compound  system  theory  change in the cell's outward dipole (after the step, with any gaseous product gone, from the surface before the step) [e Å]
α-cristobalite SiO2(101) at a hydroxyl coverage of 4.9 nm⁻² (one OH per silanol Si)  reaction Ta-O-H* + SiH(NMe2)3 → Ta-O-SiH(NMe2)2* + HNMe2 (next cycle's ligand exchange; following O-H* + TaCl5 → O-TaCl4* + HCl and then O-TaCl4* + H2O → O-TaCl3(OH)* + HCl and then O-TaCl3(OH)* + H2O → O-TaCl2(OH)2* + HCl and then O-TaCl2(OH)2* + H2O → O-TaCl(OH)3* + HCl and then O-TaCl(OH)3* + H2O → O-Ta(OH)4* + HCl; the grafted Ta is bonded to one O and one OH of the surface), in-plane supercell area of 1.63 nm²  r2SCAN+rVV10  0.10